First-principles data

1. monoclinic HfO2 (P21/c), vacancy of O next to a vacancy of O, on the O site with 4 Hf neighbours at a mean 2.20 Å and the O site with 3 Hf neighbours at a mean 2.08 Å, net spin 1 μB at charge +1 and 0 μB at charge 0: HSE06 hybrid DFT (remark: the host also self-traps holes; such energies were too low in their lab check) vertical emission energy if radiative (hole capture at charge 0) 3.36 eV, vertical photoionization energy (hole release from charge +1) 4.91 eV
2. C (Fd-3m), O on C's site next to a vacancy of C, net spin 2 μB at charge 0 and 3 μB at charge -1: HSE06 hybrid DFT (remark: the spin is unsure; such energies were too low in their lab check) vertical emission energy if radiative (electron capture at charge 0) 0.94 eV, vertical photoionization energy (electron release from charge -1) 3.32 eV, vertical emission energy if radiative (hole capture at charge -1) 1.98 eV, vertical photoionization energy (hole release from charge 0) 4.36 eV